DFT results

1. Si–N bond cleavage by aqueous OH⁻ in the silicon nitride cluster model Si(OH)$_3$-NH$_2$, with 4 extra explicit water molecules and 1 M etchant, via an associative route: DLPNO-CCSD(T)/CBS//B3LYP-D4 plus ωB97M-V/SMD solvation (remark: this method missed its lab check; the change with temperature is unreliable; ωB97M-V's Si-N barriers are far below those from measured etch rates) common logarithm of the transition-state theory (TST) rate per bond per second in 1 molar etchant at 80 °C 4.9